Computed values

Formula & Space group & System & Theory & Remark & Result \\
\hline
Hf6PtAl2 & P-62m & (11-20) in-plane biaxial strain of -2% & PBEsol & - & density of states within about 0.2 eV of the Fermi level 0.836 states/eV per atom; energy relative to the unstrained cell 11.41 meV/atom; mean in-plane stress, positive in tension -4.728 GPa \\
HgZn4Se3Te2 & Imm2 & - & PBEsol & without LO-TO splitting & top optical phonon 215 cm-1 \\
Mo2IrNiCu2Al2 & P-4m2 & - & PET-OMat-S (machine-learned potential) & doubtful: it relaxed to a cell whose proportions differ from the given one's by over 8% & volume 13.7 Å³/atom \\
YScO3 (yttrium orthoscandate) & Imma & - & r2SCAN+D3(BJ) & - & energy of formation -3.85 eV/atom \\
Hf3ZrC4 & Pmmm & - & r2SCAN & without LO-TO splitting & top optical phonon 669 cm-1 \\
MgMoAu2 & P4/mmm & - & PET-OMAD-S (machine-learned potential) & - & elastic constant C44 93.11 GPa; Poisson's ratio (Hill average) 0.332; longitudinal speed of sound in a polycrystal 4.176 km/s; transverse speed of sound in a polycrystal 2.094 km/s; elastic Debye temperature 276.1 K \\
SrLaZn3In & P3m1 & - & r2SCAN & - & bulk modulus 45 GPa \\
W2SnSe3S2Te & Cm & - & rVV10 & - & energy of formation -0.30 eV/atom \\
CrC (chromium monocarbide) & Cmcm & lattice fixed to that of CrB & PBEsol & without LO-TO splitting & top optical phonon 507 cm-1 \\
WMoO6 & R3m & +2% uniaxial deformation along [0001] & HSE06 & - & lattice constant a 5.356 Å; lattice constant c 13.62 Å; density 5.534 g/cm³; mean distance to the nearest neighbour 1.755 Å; shortest distance from Mo to its first shell of neighbours 1.747 Å; longest distance from Mo to its first shell of neighbours 1.747 Å \\
CrCuSe4 & P2/m & - & GAM & - & net moment 0.00 μB/atom \\
Tl4O4Cl2IBr & Fmm2 & - & SOGGA11 & doubtful: it includes the strain energy of another functional's geometry & energy of formation -0.45 eV/atom \\
LaPt2Si & R-3m & - & r2SCAN+SOC & - & volume 20.3 Å³/atom \\
PtPd2Si2 & P4/mbm & - & MACE-MPA-0 (machine-learned potential) & without LO-TO splitting & top optical phonon 387 cm-1 \\
double perovskite Ba2CdTeO6 & - & - & mBEEF & - & energy of formation -2.21 eV/atom \\
TaAgAl & Imma & - & PBEsol & without LO-TO splitting & top optical phonon 478 cm-1 \\